r2SCAN+SOC gives Bi substituting for Nb in Hf3NbN4 in R-3m (1 in 4) an electronic DOS in a window of about ±0.4 eV centered on the Fermi energy of 0.309 states/eV per atom.

r2SCAN+rVV10 gives a neutral Xe_i center in La-Ru compound LaRu in #194 (32-atom cell) (remark: doubtful) an electronic DOS in a window of about ±0.4 eV centered on the Fermi energy of 0.598 states/eV per atom.

GGA-PBEsol gives a neutral v_In center in Cu2InO4 (copper indium oxide) in #88 (28-atom cell) an electronic DOS in a window of about ±0.4 eV centered on the Fermi energy of 0.272 states/eV per atom, a net magnetic moment of the simulation cell (spin only) of 0.000 Bohr magnetons and a maximum site-projected spin moment of 0.000 Bohr magnetons.

AM05 gives YCuSi (yttrium copper silicide) in #194 an electronic DOS in a window of about ±0.4 eV centered on the Fermi energy of 0.481 states/eV per atom.

DFT-LDA predicts that a Co_Mn center in dimanganese boride in #140 (1 in 16) has an electronic DOS in a window of about ±0.4 eV centered on the Fermi energy of 1.048 states/eV per atom and a maximum site-projected spin moment of 0.004 Bohr magnetons.

rVV10 gives a Sb_Te center (site 3 of 4) in NbMo2Se2Te4 in #156 (1 in 16) (remark: doubtful: the cells may differ in a second way, such as a distortion that only some of them made, so their differences needn't come from the stated change) an electronic DOS in a window of about ±0.4 eV centered on the Fermi energy of 0.583 states/eV per atom.

HSE predicts that a Zn_Ag center (5-fold site) in Ba-Ag-Sn compound BaAg3Sn in #107 (1 in 15) (remark: doubtful: the average over energy may be far from the value at the Fermi level itself, and can even change the other way) has an electronic DOS in a window of about ±0.4 eV centered on the Fermi energy of 0.326 states/eV per atom.

MS0 gives a Ga_Au center in Au-Al compound AuAl in #62 (25% Ga) (remark: doubtful: the cells may differ in a second way, such as a distortion that only some of them made, so their differences needn't come from the stated change) an electronic DOS in a window of about ±0.4 eV centered on the Fermi energy of 0.261 states/eV per atom.